Q: What does r2SCAN ΔSCF give for an O atom (of a hydroxyl; neighbours Zn at 2.03 Å (which has 4 O), Zn at 2.07 Å (5 O), Zn at 2.24 Å (4 O); H at 0.993 Å; 0.99 Å from the defect) at interstitial H (charge -1; as a hydroxyl; nearest metals Zn at 2.2 Å, Zn at 2.3 Å, Zn at 2.3 Å, Zn at 2.4 Å and Zn at 2.5 Å) in amorphous Ga-Zn-O with Ga:Zn = 1:5 (remark: a learned potential made the glass; it may ionize in a larger cell; metals trap two of the electrons, and in HSE06 such forms are almost never as stable as charge +1; without the cell's charged background, about 0.2 eV higher per unit of positive charge)?
A: The O 1s chemical shift in binding energy, referenced to the average of all O sites in the defect-free film is 0.74 eV.

Q: What does PBEsol ΔSCF on HSE06 geometries give for an O atom (bonded to 1 H at 0.97 Å and 2 Hf at 2.03 to 2.18 Å; bonded to the added H; 0.1 Å into the monoclinic HfO2 from the interface) at an O vacancy with added 2 H (charge +4; 0.5 Å into the amorphous SiO2 from the interface) in a stack of HfO2 (monoclinic, (001) orientation) on SiO2 (amorphous) (remark: atoms' shifts narrowly missed their lab check; one small model of the interface; atoms move off their sites; the passivant doesn't stay bonded at the defect)?
A: The O 1s core-level shift relative to the same atom in the defect-free structure is 3.37 eV, the contribution of initial-state effects to the oxygen 1s XPS shift compared with the same atom without the defect is 2.53 eV and the O 1s ΔBE, final-state part (with defect minus without, same atom) is 0.84 eV.

Q: What does PBEsol ΔSCF on HSE06 geometries give for an O atom (bonded to 1 Si at 1.64 Å and 1 Sb at 2.02 Å with an angle of 144°; bonded to the added Sb; 0.3 Å into the amorphous HfO2 from the interface) at a Si dangling bond (backed by two Si and one O) with Sb in place of the Si (charge 0; 0.1 Å into the Si from the interface) in a stack of Si(001)–HfO2 interface (remark: atoms' shifts narrowly missed their lab check; one small model of the interface)?
A: The O 1s core-level shift relative to the same atom in the defect-free structure is -0.75 eV, the contribution of initial-state effects to the oxygen 1s XPS shift compared with the same atom without the defect is -0.32 eV and the O 1s ΔBE, final-state part (with defect minus without, same atom) is -0.43 eV.

Task: estimate the r2SCAN ΔSCF on r2SCAN+rVV10 geometries result for an O atom (bonded to C and Ti, and to Al of the surface; O-C 1.44 Å, O-Ti 1.99 Å, O-surface Al 1.89 Å) of intact adsorbed Ti(OiPr)4 on a-Al2O3 functionalized with OH at 7.2 groups/nm² (0.45 nm⁻² coverage) (remark: not checked against measurements; one small patch, and a learned potential made the glass; the surface is metastable, as it has a lower form; a bond of the surface opens).
Answer: O 1s CLS relative to the O bonded to C and Ti in gas-phase titanium(IV) isopropoxide, Ti(OiPr)4 0.47 eV, initial-state part of the O 1s shift (relative to O bonded to C and Ti in gaseous Ti(OiPr)4) 0.97 eV and final-state (screening) part of the O 1s shift (relative to O bonded to C and Ti in gaseous Ti(OiPr)4) -0.50 eV